{"formula": "CuNaO₄Pt", "sg": "C2/m, No. 12", "xc": "r2SCAN+U", "magnetic moment per atom [μB/atom]": 0.0}
{"formula": "AuGaMg₆", "sg": "I4/mmm, No. 139", "xc": "r2SCAN meta-GGA", "EFG V_zz (Au) [×10²¹ V/m²]": -5.44, "(V_xx − V_yy)/V_zz at the Au site": 0.00, "size of the Au NMR quadrupolar coupling C_Q [MHz]": 71.9, "highest-frequency Au NQR line [MHz]": 36.0}
{"formula": "C₃Ca₃Se", "sg": "P6̄m2, No. 187", "xc": "HSE06+SOC", "intrinsic Seebeck coefficient along the a axis at 900 K [uV/K]": 614, "undoped c-axis Seebeck coefficient at 900 K [uV/K]": -608}
{"formula": "Hf2Co2Ga", "sg": "Immm", "xc": "r2SCAN+SOC", "Hf orbital magnetic moment (spin quantization axis along b) [Bohr magnetons]": -0.014, "orbital magnetic moment of hafnium with spins along the a axis [Bohr magnetons]": -0.016}
{"formula": "barium orthogermanate", "sg": "P2₁/c, No. 14", "case": "p-type conduction", "xc": "HSE06+SOC", "peak thermoelectric power factor per relaxation time at 900 K [×10¹⁰ W/(m K² s)]": 11}
{"formula": "Ag₄Se₄Ti", "sg": "I4̄2m, No. 121", "xc": "HSE06+SOC", "intrinsic Seebeck coefficient along the a axis at 900 K [uV/K]": 413, "undoped c-axis Seebeck coefficient at 900 K [uV/K]": 3}
{"formula": "Ge₃S₁₄Y₆", "sg": "P3, No. 143", "xc": "HSE06+SOC", "intrinsic Seebeck coefficient along the a axis at 900 K [uV/K]": -179, "undoped c-axis Seebeck coefficient at 900 K [uV/K]": -1165}
{"formula": "CsLu₇S₁₁", "sg": "Cmce, No. 64", "case": "using the r2SCAN-rVV10 relaxed structure", "xc": "G0W0 from r2SCAN", "calculated energy band gap [eV]": 3.4}
{"formula": "AlCoTi₂", "sg": "I4/mmm, No. 139", "xc": "r2SCAN meta-GGA", "shortest Co–Al bond length [Å]": 2.51, "shortest Ti–Co bond length [Å]": 2.52, "distance between nearest titanium atoms [Å]": 2.86}
{"formula": "N₇ScSi₄Sr", "sg": "P6₃mc, No. 186", "xc": "r2SCAN meta-GGA", "electron polaron effective mass [mₑ]": 1.8, "hole polaron effective mass [mₑ]": 5.0}
{"formula": "AlInS₂Se", "sg": "Cmc2₁, No. 36", "xc": "r2SCAN+rVV10", "√⟨u_a²⟩ of Se at 298 K [Å]": 0.093, "root mean square displacement (RMSD) of Se along the crystallographic b axis at 298 K [Å]": 0.105, "u_rms,∥c(Se, 298 K) [Å]": 0.107, "√⟨u_a²⟩ of S at 298 K [Å]": 0.104, "root mean square displacement (RMSD) of S along the crystallographic b axis at 298 K [Å]": 0.114, "u_rms,∥c(S, 298 K) [Å]": 0.095}
{"formula": "Ge₂Ir₂Y", "sg": "I4/mmm, No. 139", "case": "Mössbauer hyperfine parameters of 193Ir", "xc": "r2SCAN meta-GGA", "quadrupole splitting (QS) at the Ir site [mm/s]": -0.60, "EFG V_zz (Ir) [×10²¹ V/m²]": -3.90, "(V_xx − V_yy)/V_zz at the Ir site": 0.00}
{"formula": "CsS₈V₄", "sg": "C2, No. 5", "xc": "r2SCAN meta-GGA", "m_e* [mₑ]": 1.50}
{"formula": "FO₁₀Rb₂ScSi₄", "sg": "I4/m, No. 87", "case": "for T = 300 K", "xc": "r2SCAN meta-GGA", "κ_L ∥ a (within one 100 nm grain) [W/(m K)]": 1.8, "intragrain lattice thermal conductivity along b for a grain size of 100 nm [W/(m K)]": 1.8, "intragranular κ_lat along the c axis (grain size 100 nm) [W/(m K)]": 2.0}
{"formula": "sillenite Bi₁₂GeO₂₀", "case": "Sb atom occupying a Ge lattice site, under the most favorable growth conditions for the defect", "xc": "r2SCAN with HSE06 band edges", "E_form (E_F at midgap) [eV]": 0.10}
{"formula": "Fr₂S₄U", "sg": "I4/mmm, No. 139", "xc": "r2SCAN+rVV10 shifted to the HSE06 gap", "direct absorption coefficient at 589 nm [per μm]": 16}
{"formula": "MgTe2O5", "sg": "Pbcn", "case": "Fe on Mg's site, in the growth that favours it most", "xc": "r2SCAN with HSE06 band edges", "remark": "further charges may be stable", "E_form (E_F at midgap) [eV]": 0.64}
{"formula": "As₂CaCoNi", "sg": "I4̄m2, No. 119", "xc": "r2SCAN+SOC", "MAE density [MJ/m³]": 0.46, "E_MAE [meV per magnetic atom]": 0.23, "anisotropy field [T]": 4.8, "magnetic hardness parameter κ": 3.16, "upper limit of the energy product [kJ/m³]": 11}
{"formula": "Ba₃NaO₆Ru", "sg": "R3̄c, No. 167", "xc": "r2SCAN+SOC", "orbital moment of Ru for c-axis magnetisation [Bohr magnetons]": -0.008, "orbital magnetic moment of ruthenium with spins along the a axis [Bohr magnetons]": -0.009}
{"formula": "Al₅Cr₂Ti", "sg": "I4/mmm, No. 139", "xc": "r2SCAN+SOC", "orbital moment of Cr for c-axis magnetisation [Bohr magnetons]": -0.006, "orbital magnetic moment of chromium with spins along the a axis [Bohr magnetons]": -0.009}
{"formula": "Cu₂IrO₆Zn", "sg": "R3, No. 146", "xc": "r2SCAN meta-GGA", "DOS(E_F) (with SOC) [per eV per atom]": 0.12}
{"formula": "Sc2Au", "sg": "Pnma", "case": "197Au Mössbauer spectrum", "xc": "r2SCAN meta-GGA", "quadrupole splitting (QS) at the Au site [mm/s]": 2.71, "EFG V_zz (Au) [×10²¹ V/m²]": 23.8, "(V_xx − V_yy)/V_zz at the Au site": 0.66}
{"formula": "LaMgAuSi2", "sg": "I-4m2", "xc": "r2SCAN meta-GGA", "(V_xx − V_yy)/V_zz at the Si site": 0.44}
{"formula": "SiGe (25% Ge)/SiSn (9.375% Sn) on a (110) Si₀.₇₅Ge₀.₂₅ substrate", "xc": "HSE06+SOC", "remark": "the electron barrier from the first layer into the second missed its lab check", "conduction band step from Si₀.₇₅Ge₀.₂₅ to Si₀.₉₀₆₂₅Sn₀.₀₉₃₇₅ [eV]": -0.120, "valence band step from Si₀.₉₀₆₂₅Sn₀.₀₉₃₇₅ to Si₀.₇₅Ge₀.₂₅ [eV]": -0.079, "calculated energy gap of Si₀.₉₀₆₂₅Sn₀.₀₉₃₇₅ [eV]": 0.852}